Simulation summary

With DD-PBE0 on HSE06 geometries, we obtain for a Sb atom occupying an Al lattice site (SbAl) in alpha-alumina (charge -3, spin 1/2, about C1 symmetry, nucleus: Sb with 3 O at 2.12 to 2.34 Å, part of the defect and with the most spin) (remark: this charge is never the stable one; the isotropic part lacks core polarization) an A_iso(¹²¹Sb) of -437 MHz and an axial component (A∥ − A_iso)/2 of the antimony-121 hyperfine tensor of 464 MHz.
Calculations on the Sb–vacancy pair (SbSi–VSi) in c-silicon (charge -2, spin 1/2, about D3d symmetry, nucleus: Sb with 6 Si at 2.82 to 2.83 Å, part of the defect, 2.82 Å from the atom with the most spin) with hybrid DFT (HSE06) (remark: probably depends on the cell's size; sensitive to the k-mesh; the isotropic part lacks core polarization) yield an A_iso(¹²¹Sb) of 5373 MHz and an axial component (A∥ − A_iso)/2 of the antimony-121 hyperfine tensor of -7.88 MHz.